Calculated properties

| compound | case | functional | remark | result |
|---|---|---|---|---|
| (101) surface of α-cristobalite SiO₂ with 4.9 Q³ silanols per nm² | reaction O-H* + SiCl4 + pyridine → O-SiCl3* + pyridine·HCl (first ligand exchange), simulation cell of area 1.63 nm² | rev-vdW-DF2//r²SCAN+rVV10 | r2SCAN+rVV10 missed its lab check on barriers | intrinsic activation energy (adsorbed state to transition state) 0.64 eV; transition-state energy relative to the separated reactants -0.68 eV; activation barrier for the reverse reaction, starting from the adsorbed products 1.26 eV; effective barrier with desorption included (largest climb from any state to a later one along the reaction path) 1.17 eV |
| otherwise H-covered Ge(001) with a (2×1) reconstruction | reaction SiCl3* + H* → SiCl2* + HCl(g) (elimination from an adsorbed fragment; the group's Cl leaves with the other site's H, and its Si atom bonds to that site) at the two atoms of one dimer (Ge-SiCl3 and Ge-H), surface supercell of 2.56 nm² | rev-vdW-DF2//r²SCAN+rVV10 | not checked against measurements | forward reaction barrier, E_a,fwd 2.40 eV; E_a,rev (from adsorbed products) 0.70 eV |
| uncovered monoclinic ZrO₂ (1̄11) | etch step NF3(g) → 2 F (each on 1 Zr) + F (on 2 Zr) + N (on 1 O), which forms NO, with the surface's Zr-O and Zr-O parted, where the NO is held as a cation (NF3 breaking its N-F bond), cell area 1.33 nm² | r²SCAN+rVV10 | not checked against measurements | barrier height measured from the adsorbed state 0.25 eV; transition-state energy relative to the separated reactants -0.23 eV; reverse reaction barrier 5.19 eV; E_a,overall (largest rise from any state to a later one) 0.25 eV |
| GaN(10-10), with one F on each top Ga and one H on each top N | etch step *GaF + *NH + HF(g) + H2O(g) → *GaF-F + *NH-H + H2O(g) (HF splitting its H-F bond over GaF and NH, with H2O as the proton's relay), 0.99 nm² cell | HSE06-D3(BJ)//r²SCAN+rVV10 | not checked against measurements; a higher saddle may lie on the way; the saddle covers only a later part of the step | barrier height ΔE‡ above the adsorbed pre-reaction complex 1.95 eV; transition-state energy relative to the separated reactants 0.69 eV; effective barrier (largest energy rise from an earlier to a later state along the pathway, including desorption) 2.18 eV |
| bare Ni(111) | reaction H2 → H* + H* (dissociative adsorption), 0.83 nm² cell | r²SCAN+rVV10 | this method missed its lab check on barriers | ΔE‡ (from the adsorbed state) 0.06 eV; transition-state energy relative to the separated reactants -0.28 eV; E_a,rev 0.92 eV; E_a,overall (largest energy increase from any state to a later one) 0.06 eV |
| hydroxylated monoclinic HfO₂ (001) with a bridging OH density of 7.6 nm⁻² | reaction O-H* + BCl3 → O-BCl2* + HCl (first ligand exchange), simulation cell of area 1.06 nm² | RPBE//r²SCAN+rVV10 | r2SCAN+rVV10 missed its lab check on barriers; a higher saddle may lie on the way; a lower path may exist | intrinsic activation energy (adsorbed state to transition state) 0.82 eV; transition-state energy relative to the separated reactants 0.27 eV; E_b,rev from an intermediate state 1.46 eV |
| Ge-terminated Si(001)-2×1, otherwise clean | reaction SnH2* → SnH* + H* (decomposition of an adsorbed fragment; the group's H moves to a surface Ge atom that is bonded to its site) bridging neighbouring atoms of two dimers in one row (Ge and Ge), simulation cell of area 2.36 nm² | HSE06-D3(BJ)//r²SCAN+rVV10 | r2SCAN+rVV10 missed its lab check on barriers; the reference surface relaxed to a lower form | barrier height ΔE‡ 0.60 eV; E_a,rev 0.87 eV |
| (010) YF₃ | ligand transfer F* + TiCl4 → Cl* + TiFCl3, which hands Cl to a top Y atom (originally bonded to 8 F), cell area 1.66 nm² | ωB97M-V//r²SCAN+rVV10 | r2SCAN+rVV10 missed its lab check on barriers; a higher saddle may lie on the way; a lower path may exist; the saddle may be that of another motion | barrier height measured from the adsorbed state 0.65 eV; transition-state energy relative to the separated reactants -0.41 eV; reverse activation barrier relative to the adsorbed products 0.83 eV |